DFT results

Crystal & Symmetry & System & Method & Result \\
\hline
Al3Hf2NaC3Sb2 & P63/mmc & - & r²SCAN & heat of formation -0.38 eV/atom \\
ZnW3Zr & P4mm & - & r²SCAN & shear modulus G 93 GPa; Young modulus 240 GPa \\
Al2Te2Se & Cmc21 & Zn on Al's site & the study of a defect (r2SCAN+rVV10, against HSE06's band edges, with one trapped carrier's self-interaction removed) & energy of formation of the defect with the Fermi energy at the gap centre, in the growth limit that favours it -0.02 eV \\
TaCu6O8 & I422 & (101) surface plane & r²SCAN & E_surf 0.58 J/m2 \\
Mg16Hf15ReB64 & P6/mmm & - & r²SCAN & net magnetic moment μ 0.00 μB/atom \\
HgCdAs4 & Pc & - & r2SCAN+rVV10 & V/N 27.0 Å³ per atom \\
Zr4BC & Imma & (110) surface plane & r²SCAN & E_surf 1.74 J/m2 \\
Ag3LuSb2S6 & R3 & - & r2SCAN+rVV10 & bulk modulus K 27 GPa \\